{"compound": "TiMoTaO6", "space_group": "P-31c", "system": "+3% uniaxial strain along [11-20]", "method": "GGA-PBEsol", "maximum local spin moment [Bohr magnetons]": 2.119, "E_strain [meV per atom]": 8.099, "uniaxial stress σ (positive in tension) [GPa]": 8.159}
{"compound": "RbOsBr6", "space_group": "R-3m", "system": "at 1 GPa", "method": "GGA-PBEsol", "maximum local spin moment [Bohr magnetons]": 1.765}